Simulation summary

CdLa3O (Pm-3m), +1% uniaxial strain along [110]
functional: HSE12s
remark: without LO-TO splitting
maximum zone-center phonon frequency (no LO-TO splitting): 338 cm⁻¹

CaMgO2 (P3121)
functional: SevenNet-0 (machine-learned potential)
remark: without LO-TO splitting
maximum zone-center phonon frequency (no LO-TO splitting): 603 cm⁻¹

Hg2 Pb4 S3 Se3 (C2/m)
functional: DFT-r2SCAN
remark: without LO-TO splitting
maximum zone-center phonon frequency (no LO-TO splitting): 202 cm⁻¹

Pb5 S2 Se3 (I4/mmm)
functional: DFT-PBEsol
remark: without LO-TO splitting
maximum zone-center phonon frequency (no LO-TO splitting): 191 cm⁻¹

CrCu3 (Pm-3m)
functional: rVV10
remark: not the ground state; without LO-TO splitting
maximum zone-center phonon frequency (no LO-TO splitting): 249 cm⁻¹

Al3B2As5 (Imm2), -3% biaxial strain in the (100) plane
functional: DFT-r2SCAN
remark: without LO-TO splitting
maximum zone-center phonon frequency (no LO-TO splitting): 655 cm⁻¹

C3 Hf2 Nb1 (P-3m1), +0.8% uniaxial strain along [0001]
functional: DFT-HSE06
remark: without LO-TO splitting
maximum zone-center phonon frequency (no LO-TO splitting): 665 cm⁻¹

SrNi2Si (Pmmn)
functional: DFT-HSE06
remark: without LO-TO splitting
maximum zone-center phonon frequency (no LO-TO splitting): 378 cm⁻¹

In1 Pd2 (Fd-3m)
functional: DFT-PBEsol
remark: without LO-TO splitting
maximum zone-center phonon frequency (no LO-TO splitting): 301 cm⁻¹

Sb1 V1 Zr1 (I4/mmm)
functional: DFT-HSE06
remark: without LO-TO splitting
maximum zone-center phonon frequency (no LO-TO splitting): 295 cm⁻¹

Co2FeAl (Fm-3m), -3% biaxial strain in the (001) plane, other dimensions held
functional: HISS
remark: without LO-TO splitting
maximum zone-center phonon frequency (no LO-TO splitting): 383 cm⁻¹

ZrAu2Zn (P4/mmm)
functional: DFT-PBEsol
remark: without LO-TO splitting
maximum zone-center phonon frequency (no LO-TO splitting): 178 cm⁻¹